- 4H-silicon carbide, N substitutional on C neighboring an O substitutional on C (N_C–O_C), one C(h) and one C(k) site, total magnetic moment 1 μB in charge state 0 and 0 μB in charge state -1, metastable configuration for charge -1: DFT-r2SCAN (remark: one charge is never the lowest (negative U); one charge would lose its carrier to a band) ΔQ (0/-1) 2.63 amu^½ Å, maximum ionic displacement between the 0 and -1 charge states 0.29 Å
- alpha-quartz SiO2 (P3221), vacancy of Si next to interstitial H, net spin 1 μB at charge -2 and 0 μB at charge -3, in a metastable form at charge -3: HISS (remark: one charge is never the lowest (negative U); an unsure charge correction) ΔQ (-2/-3) 13.32 amu^½ Å, maximum ionic displacement between the -2 and -3 charge states 1.21 Å
- monoclinic gallium(III) oxide, Se substitutional on O (Se_O), on O bonded to 4 Ga at 2.01 Å on average, magnetization 0 μB per cell at charge +4 and 1 μB per cell at charge +3, not the lowest-energy form at charge +3: DFT-r2SCAN (remark: it has rearranged away from the named sites; one charge is never the lowest (negative U); an unsure charge correction) ΔQ (+4/+3) 3.71 amu^½ Å, maximum ionic displacement between the +4 and +3 charge states 0.35 Å
- diamond cubic silicon (Fd-3m, cubic), substitutional Sb neighboring the Si self-interstitial (Sb_Si–Si_i), overall spin moment 1 μB when the defect charge is +2, 0 μB when it is +1: HISS (remark: it has rearranged away from the named sites; the pair isn't bound at some charges) ΔQ (+2/+1) 2.11 amu^½ Å, maximum ionic displacement between the +2 and +1 charge states 0.33 Å